| Crystal | Case | Theory | Remark | Result |
|---|---|---|---|---|
| clean amorphous Al2O3 surface | surface Al atom (bonded to 5 O; 2.4 Å below the adsorbate-free surface's top heavy atom) beside reacted BCl3 (split into BCl2 (on Al and O) and Cl (on Al)), surface coverage 0.90 nm⁻² | r2SCAN ΔSCF on r2SCAN+rVV10 geometries | its lab check passed, but had no case like this; one small patch, and a learned potential made the glass; other products may be lower | aluminum 2p3/2 core-electron binding energy shift (ΔCEBE) from the same level in the substrate 0.06 eV; initial-state component of the Al 2p3/2 binding energy shift with respect to the substrate line -0.06 eV; core-hole screening contribution to the Al 2p3/2 BE shift relative to the substrate signal 0.12 eV |
| clean AlN(10-10) | surface Al atom (bonded to 3 N, and to As of the adsorbate; level with the adsorbate-free surface's top heavy atom; one of 2 alike) beside reacted AsH3 (split into AsH2 (on Al) and H (on N)), surface coverage 1.08 nm⁻² | r2SCAN ΔSCF on r2SCAN+rVV10 geometries | its lab check passed, but had no case like this; other products may be lower | aluminum 2p3/2 core-electron binding energy shift (ΔCEBE) from the same level in the substrate 0.21 eV; initial-state component of the Al 2p3/2 binding energy shift with respect to the substrate line 0.28 eV; core-hole screening contribution to the Al 2p3/2 BE shift relative to the substrate signal -0.07 eV |
| clean NiAl(110) | surface Al atom (bonded to 6 Ni and 4 Al, and to Mg of the adsorbate; 0.1 Å below the adsorbate-free surface's top heavy atom) beside adsorbed MgCp2 (with a ligand detached from its metal), surface coverage 1.08 nm⁻² | PBEsol ΔSCF on r2SCAN+rVV10 geometries | its lab check passed, but had no case like this; partly dissociated, with a bond stretched by over 18% | aluminum 2p3/2 core-electron binding energy shift (ΔCEBE) from the same level in the substrate -0.08 eV |
| Si0.5Ge0.5(100)-(2×1) slab whose dimer atoms each carry one Cl | Al atom (in CH3AlCl; bonded to C and Cl, and to 2 Cl of the surface) of reacted AlMe2Cl (split into CH3AlCl2 (with Cl from the slab, on Cl) and CH3 (on Si)), surface coverage 0.82 nm⁻² | r2SCAN ΔSCF on r2SCAN+rVV10 geometries | not checked against measurements; one random arrangement of the alloy; other products may be lower | ΔBE(Al 2p3/2) vs. Al bonded to 2 C and Cl in AlMe2Cl(g) -0.71 eV; ΔEIS(Al 2p3/2) vs. Al bonded to 2 C and Cl in gaseous AlMe2Cl 0.98 eV; Al 2p3/2 core-level shift, final-state (screening) term, referenced to Al bound to 2 C and Cl in gaseous Al(CH3)2Cl -1.69 eV |
| TiN(111) slab capped by a complete layer of NH in place of the next N plane | Al atom (bonded to 3 C, and to N of the surface) of intact adsorbed AlMe3, surface coverage 1.08 nm⁻² | PBEsol ΔSCF on r2SCAN+rVV10 geometries | not checked against measurements; an idealized termination; the hole is probably overscreened in this small cell | core-level Al 2p3/2 binding-energy shift (relative to Al bonded to 3 C in gaseous AlMe3, after adding the adsorbate-free surface's work function) -4.23 eV |
| α-cristobalite SiO2(101) with 4.9 single silanols per nm² | Al atom (in AlCl; bonded to Cl, and to 3 O of the surface) of the adsorbed product of the step O-H* + O-AlCl2* → (O)2AlCl* + HCl (earlier: AlCl3 monomer binds at O-H and loses Cl as HCl), coverage 0.61 per nm² | r2SCAN ΔSCF on r2SCAN+rVV10 geometries | not checked against measurements; the product may have lower forms | Al 2p3/2 CLS relative to Al coordinated to 3 Cl in an isolated AlCl3 molecule -1.79 eV; Al 2p3/2 initial-state shift vs. Al bound to 3 Cl in AlCl3(g) -1.32 eV; final-state term of ΔBE(Al 2p3/2) vs. gas-phase AlCl3 (reference Al bonded to 3 Cl) -0.47 eV |
| OH-terminated amorphous InGaZnO4 (6.9 OH nm⁻²) | Al atom (in C2H5Al; bonded to C, and to 3 O of the surface) of the adsorbed product of the step O-H* + O-AlEt2* → (O)2AlEt* + C2H6 (earlier: AlEt3 monomer binds at O-H and loses Et as C2H6), surface coverage 0.86 nm⁻² | r2SCAN ΔSCF on r2SCAN+rVV10 geometries | not checked against measurements; one small patch, and a learned potential made the glass; the surface is metastable, as it has a lower form; the product may have lower forms | aluminum 2p3/2 binding energy minus that of aluminum bonded to 3 carbon atoms in gaseous AlEt3 -0.90 eV; initial-state part of the Al 2p3/2 shift (relative to Al bonded to 3 C in gaseous AlEt3) 0.05 eV; final-state (screening) part of the Al 2p3/2 shift (relative to Al bonded to 3 C in gaseous AlEt3) -0.95 eV |